a-InGaZnO4 model prepared by cooling at 270 K/ps, Zn atom (with a share of the trapped electrons; neighbours O at 1.93, 2.02 and 2.24 Å; nearest metal Zn at 2.42 Å; 3.48 Å from the defect) at interstitial H (charge -1; as a hydroxyl; nearest metals In at 2.7 Å, In at 2.8 Å, Ga at 3.2 Å, In at 3.5 Å and Zn at 3.5 Å) by r²SCAN ΔSCF (remark: not checked against measurements; a learned potential made the glass; it may ionize in a larger cell; metals trap two of the electrons, and in HSE06 such forms are almost never as stable as charge +1; without the cell's charged background, about 0.2 eV higher per unit of positive charge) → Zn 2p core-level binding energy shift relative to the Zn average in the defect-free film -0.21 eV